Computed values

Within PET-MAD-S 1.6 (machine-learned potential), Ga6BAs7 in R3m, rhombohedral is found to have an arithmetic mean of the Voigt and Reuss shear moduli of 44.43 GPa, a Young's modulus (Voigt–Reuss–Hill average) of 109.8 GPa, an elastic stiffness constant C11 of 131.8 GPa, an elastic stiffness constant C12 of 39.73 GPa, an elastic stiffness constant C13 of 31.97 GPa and an elastic stiffness constant C33 of 151.9 GPa.